Formula; Case; Functional; Remark; ΔE_sol (host + rutile TiO₂ → doped host + monoclinic ZrO₂) [eV per Ti]; Doping-induced change in the vacuum level difference (dopant-side surface minus opposite surface) [eV]
free-standing (1̄11) slab of monoclinic (P21/c) ZrO₂ with 6 cation layers; bare, doped with 1 Ti for Zr per 44 Å² cell, dopants in the second cation layer; r²SCAN+rVV10; not checked against measurements; 0.398; 0.03